According to r2SCAN meta-GGA, Ir2 Mg1 Zr1 (Fm-3m, #225) has a formation energy of -0.84 eV/atom.
According to DFT (PBEsol), In1 Rh1 Th1 (P-62m, #189) has a formation energy of -0.76 eV/atom.
At the r2SCAN+rVV10 level, Rb2Zn2AsP (P-6m2) shows a formation energy of -0.55 eV/atom.
According to r2SCAN meta-GGA, ordered FeGa0.5Al0.5 (I4/mmm, #139) has a formation energy of -0.13 eV/atom.
At the r2SCAN meta-GGA level, Al1 Ge1 W1 (P3212, #153) shows a formation energy of -0.08 eV/atom.
According to r2SCAN meta-GGA, Bi2 Lu1 O8 Re1 (C2, #5) has a formation energy of -1.92 eV/atom.
According to r2SCAN+rVV10, ordered Ga0.5Al0.5F2 (P4/mmm, #123) has a formation energy of -3.08 eV/atom.
According to r2SCAN meta-GGA, Ag1 La1 Sb2 (P4/nmm, #129) has a formation energy of -0.85 eV/atom.
At the r2SCAN+U level, K3CoO4 (I-42m) shows a formation energy of -1.29 eV/atom.
At the HSE06+D3 level, Cl4 Nb1 O1 Rb1 (C2, #5) shows a formation energy of -1.97 eV/atom.
According to r2SCAN meta-GGA, Ag4CoScO4 (P2/m) has a formation energy of -1.29 eV/atom.
According to r2SCAN meta-GGA, pyrochlore Sc2Ge2O7 has a formation energy of -2.77 eV/atom.
At the r2SCAN+rVV10 level, ordered Na0.5Li0.5F (R3m, #160) shows a formation energy of -2.96 eV/atom.
According to r2SCAN meta-GGA, Cu3 Se4 V1 (Pmn21, #31) has a formation energy of -0.49 eV/atom.
At the r2SCAN meta-GGA level, Al1 Cu1 S4 Zn2 (I-42m, #121) shows a formation energy of -0.98 eV/atom.
According to r2SCAN+rVV10, Bi1 In1 (I4/mmm, #139) has a formation energy of 0.07 eV/atom.
At the r2SCAN+rVV10 level, Br1 Cd1 F1 (P4/nmm, #129) shows a formation energy of -1.74 eV/atom.
According to HSE06 hybrid DFT, 3R-CuScO2 has a formation energy of -2.53 eV/atom.
At the r2SCAN meta-GGA level, Br1 F1 Sn1 (Aem2, #39) shows a formation energy of -1.62 eV/atom.
At the DFT (PBE) level, Ba1 In1 Te3 Y1 (Imm2, #44) shows a formation energy of -1.22 eV/atom.
At the r2SCAN meta-GGA level, K1 Li2 P1 (Pmmn, #59) shows a formation energy of -0.67 eV/atom.
At the r2SCAN meta-GGA level, Ba1 O8 V2 Zn2 (P-3, #147) shows a formation energy of -2.49 eV/atom.
At the r2SCAN meta-GGA level, V-phase Sc2AlSi2 shows a formation energy of -0.74 eV/atom.
At the r2SCAN meta-GGA level, As1 Rh2 Sb1 Sr1 (I4mm, #107) shows a formation energy of -0.81 eV/atom.